First-principles data

Formula; System; Functional; Nearest Co neighbor distance of the Mn solute [Å]; Nearest Si neighbor distance of the Mn solute [Å]; net atomic charge of the Mn solute (Bader) [e]; Hirshfeld-projected local moment on the Mn impurity atom [μ_B]; Volume of the Voronoi polyhedron around the Mn solute [Å3]
Mn at a Si site of the [001] Σ5 (310) symmetric tilt grain boundary in C1 (CaF2-type) CoSi2; most stable site, one solute atom per 0.89 nm²; r²SCAN; 2.43; 2.45; 0.76; 3.66; 14.7